Computed values

| Formula | Case | Method | Remark | Result |
|---|---|---|---|---|
| F diffusion along the coincidence interface of Ru(0001) with Ti-terminated TiN(111) | commensurate 16:13 interface supercell, rotated 13.9°, TiN strained 0.3%/0.3% | r²SCAN | this method missed its lab check; an idealized interface | energy penalty for substitutional occupancy by F relative to its most stable state there 0.69 eV; energy of the F_Ru–V_Ru pair relative to the most stable F state there 1.27 eV; ΔE(F_i) relative to the most stable F state there 0.00 eV |
| F diffusion along the Σ5 (001) twist grain boundary in fcc Ir | - | GGA-PBEsol | the same calculation in r2SCAN missed its lab check | energy penalty for substitutional occupancy by F relative to its most stable state there 0.00 eV; energy of the F_Ir–V_Ir pair relative to the most stable F state there 0.54 eV; ΔE(F_i) relative to the most stable F state there 1.16 eV |